DFT results

Al (Fm-3m), free-standing 2.66 nm diameter [110] nanowire, 99 atoms per repeat | r²SCAN | mean change in bond length after relaxation, relative to the as-cut structure: -0.2 % | greatest width of the nanowire between atomic centres: 26.3 Å
amorphous Al2O3 with 7.2 OH per nm², reaction O-H* + AlMe3 → O-AlMe2* + CH4 (AlMe3 = trimethylaluminium) at a full inhibitor layer of (dimethylamino)trimethylsilane (bound by SiMe3(NMe2) + H* → SiC3H9* + C2H7N; 2.7 per nm²), 1.11 nm² cell, gas at 10 Pa | transition-state theory on optB88-vdW//r2SCAN+rVV10 (remark: not checked against measurements; one patch of a glass that a learned potential made; the slab has a lower form; with estimated vibrations) | k_B T² d ln k/dT for the reaction from the adsorbed state at 250 °C: 0.52 eV | log10 k_fwd (k_fwd in s⁻¹, adsorbed reactant) at 250 °C: 8.1 | log10 of the reverse rate constant in s⁻¹ at 250 °C: -8.5 | E_A (Arrhenius) for volatile product desorption at 250 °C: 0.11 eV | log10 of the desorption rate constant of the gaseous product in s⁻¹ at 250 °C: 12.0 | decadic logarithm of the reaction probability per incident molecule at 250 °C: -3.2
β-Si3N4(0001) with 6.0 OH and 6.0 NH per nm², reaction N-H* + RuCp2 → N-Ru(C5H5)* + CpH (RuCp2 = bis(cyclopentadienyl)ruthenium), 1.50 nm² cell, gas at 10 Pa | transition-state theory on ωB97M-V//r2SCAN+rVV10 (remark: r2SCAN+rVV10 missed its lab check on sticking probabilities; a higher saddle may lie on the way; a lower path may exist; a structure isn't fully relaxed; the slab has a lower form; with estimated vibrations) | log10 k_fwd (k_fwd in s⁻¹, adsorbed reactant) at 250 °C: -14.6
uncovered (111) face of CoSi2 with a terminal silicon–cobalt–silicon trilayer, surface Co atom (bonded to H and 7 Si; 0.6 Å below the adsorbate-free surface's top heavy atom) beside reacted SiH2(NEt2)2 (split into C8H21N2Si (on Co and Si) and H (on Co)), surface coverage 0.91 nm⁻² | RPBE ΔSCF on r2SCAN+rVV10 geometries (remark: its lab check passed, but had no case like this; its calibration, in a metal, may not carry over; other products may be lower) | binding energy E_b of the cobalt 2p3/2 level with respect to the Fermi energy after calibration to one experimental line: 778.61 eV
amorphous InGaZnO4 (cooled at 3 K/ps), Ga atom (bonded to 5 O; 3.63 Å from the defect) at an O vacancy (charge 0; the missing O was bonded to 2 Ga and 1 Zn; nearest metals Zn at 1.4 Å, Ga at 1.6 Å, Ga at 2.6 Å, Ga at 3.2 Å and Zn at 3.5 Å) | r²SCAN (remark: not checked against measurements; a learned potential made the glass; with the core hole its sign may differ) | initial-state Ga 1s core-level binding energy shift relative to the Ga average in the defect-free film: 0.02 eV | initial-state Ga 1s core-level binding energy shift relative to the same atom in the defect-free structure: 0.07 eV
AlMo3 (Pm-3n), Mg dopant on an Al site (MgAl) | RPBE (remark: not checked against measurements) | relative formation energy of Mg (most stable site = 0) under extreme Mo-rich conditions, at which a native defect forms at no energy cost: 0.00 eV | relative formation energy of Mg (most stable site = 0) under extreme Al-rich conditions, at which a native defect forms at no energy cost: 0.78 eV | ΔE_f relative to the most stable Mg site (midpoint chemical potentials): 0.00 eV
an isolated pair of neutral He and Rh atoms, lowest electronic state found | scalar-relativistic r2SCAN | energy difference ΔE between the second-lowest and lowest electronic configurations found at a separation of 1.6 Å: 0.23 eV | energy difference ΔE between the second-lowest and lowest electronic configurations found at a separation of 1.8 Å: 0.03 eV | energy difference ΔE between the second-lowest and lowest electronic configurations found at a separation of 2 Å: 0.16 eV | energy difference ΔE between the second-lowest and lowest electronic configurations found at a separation of 2.2 Å: 0.12 eV | energy difference ΔE between the second-lowest and lowest electronic configurations found at a separation of 2.4 Å: 0.07 eV | energy difference ΔE between the second-lowest and lowest electronic configurations found at a separation of 2.6 Å: 0.04 eV
one added water molecule (whole or as two hydroxyls) in amorphous In-Zn oxide (In:Zn = 1:5), at a site beside a void where it rests at charge 0 as two hydroxyls, with O bonded to Zn at 1.98 Å, Zn at 2.01 Å, In at 2.25 Å, and O bonded to Zn at 1.98 Å, In at 2.24 Å | HSE (remark: a learned potential made the glass; not checked against measurements, and a related check on crystals missed; one site in one model) | dissociation energy ΔE_diss (intact molecule → two hydroxyls): -0.86 eV
the reaction CH2CCHC(CH2)O* → CH2CCHCCH2* + O* on Si-terminated PtSi(011) (axes b < a < c) | r2SCAN+rVV10//rev-vdW-DF2 (remark: not checked against measurements; the surface itself rearranges) | ΔE_rxn (species adsorbed separately): 0.40 eV
monoclinic ZrO2 (P21/c), H dopant on an O site (HO), O_3c site, defect charge +1, N_def = 1×10²⁰ cm⁻³, scattering by carriers omitted, directional average | r2SCAN + T-matrix and Boltzmann transport (remark: this method missed its lab check on dopants that give free carriers; the defect's scattering is probably a little low; the host's anharmonic force constants fit less well than usual) | 300 K lattice thermal conductivity with phonon MFPs boundary-limited to 20 nm: 4.95 W m⁻¹ K⁻¹ | 300 K lattice thermal conductivity with phonon MFPs boundary-limited to 100 nm: 7.21 W m⁻¹ K⁻¹ | 300 K lattice thermal conductivity with phonon MFPs boundary-limited to 1000 nm: 9.38 W m⁻¹ K⁻¹
dissociative electron ionisation of an isolated CFBr3 molecule into CFBr2⁺, atomic bromine and 2 outgoing electrons | CCSD(T)//ωB97X-D3(BJ) | thermodynamic threshold energy at 0 K: 10.51 eV
reaction RuO(dmbd)* → RuO* + dmbd* on Ru(0001), dmbd: 2,3-dimethylbutadiene | RPBE//rev-vdW-DF2 (remark: this method puts whole depositions too far uphill) | ΔE_rxn (species adsorbed separately): 0.05 eV